Simulation summary

monoclinic ordered Ge0.125Si0.875 (space group Cm), pressure: 2 GPa / GFN1-xTB (tight binding) (remark: without LO-TO splitting) / highest phonon wavenumber at q = 0 (without LO–TO splitting) 461 1/cm